Simulation summary

- RhPt2Bi4 (001) surface (C2/m), 18.2 Å film: vdW-DF2 (remark: doubtful: it includes the strain energy of another functional's geometry) surface energy per unit area 0.85 J/m2
- Nb3W4 (R-3m), neutral antisite W on the Nb sublattice (W_Nb) (next to 4 Nb and 4 W), 28-atom cell, W-rich: r2SCAN meta-GGA formation energy E_f -0.16 eV
- Ba3LaO4 (I4/mmm): N12 (remark: doubtful: it includes the strain energy of another functional's geometry) formation enthalpy -2.52 eV per atom
- ordered Cd0.25Mg0.125Hg0.375Zn0.25S (C2): PET-OMAD-S (machine-learned potential) compression modulus 63 GPa
- Pt4AuSn (P21/m): rMS-RPBEl (remark: doubtful: it includes the strain energy of another functional's geometry) formation enthalpy -0.18 eV per atom
- Sc3NiGa3Ge2 (P31m), Si substituting for Ge, 1 in 6: r2SCAN-L (remark: doubtful: it includes the strain energy of another functional's geometry) ΔE_sub 0.06 eV
- BaSr2CaMg4Co4Ga8 (I4/mmm): r2SCAN+rVV10 calculated band gap 0.00 eV
- Hf6AuAs2 (10-10) surface (P-62m), 19.3 Å film: SOGGA (remark: doubtful: it includes the strain energy of another functional's geometry) surface energy per unit area 1.99 J/m2